First-principles data

| Compound | System | Functional | Remark | Result |
|---|---|---|---|---|
| step Ru(c-CH2CHCHCHCHCH)(C6H6)(ad) → Ru(C6H6)(ad) + c-CH2CHCHCHCHCH(ad) at the Al/Ru-terminated (110) face of RuAl | - | harmonic transition-state theory on optB88-vdW//rev-vdW-DF2 | the same calculation in rev-vdW-DF2 missed its lab check on barriers | log10 of the backward rate constant in s⁻¹ (300 °C, per site at unit coverages) -0.9 |
| amorphous InGaZnO_x (In/Ga/Zn molar ratio 1/1/4) | H atom (neighbours Zn at 1.57 Å (which has 3 O), In at 2.02 Å (4 O); nearest O at 2.36 and 2.54 Å) at an O vacancy with one H 3.6 Å away (charge -1; as H on metal; the missing O was bonded to 2 In and 2 Zn; the metals nearest to the vacant site are In at 1.8 Å, In at 2.1 Å, Zn at 2.3 Å, Zn at 2.4 Å and In at 3.5 Å) | LAK on r2SCAN geometries | such values missed their lab check, which had only other elements; a learned potential made the glass; it may ionize in a larger cell; metals trap two of the electrons, and in HSE06 such forms are almost never as stable as charge +1 | quadrupole coupling C_Q of ²H 0.080 MHz; field-gradient asymmetry η 0.23 |
| HCl adsorbed on Al-terminated Al3Ta(110) precovered with 8.6 Cl per nm² | 1.4 nm² cell | rev-vdW-DF2 | this method missed its lab check on clean surfaces; the surface itself rearranges; the layer has a lower arrangement that the search missed; may include a further rebuilding of the surface | adsorption energy (negative if bound) -0.27 eV; change in adsorption energy from the clean surface (positive if weaker) 0.01 eV |
| SiH3Cl adsorbed on Si-terminated IrSi(011) (axes b < a < c) precovered with 2.5 CH2CHCH2 per nm² | 1.57 nm² cell | r2SCAN+rVV10//rev-vdW-DF2 | the same calculation in rev-vdW-DF2 missed its lab check on clean surfaces | adsorption energy (negative if bound) -0.32 eV |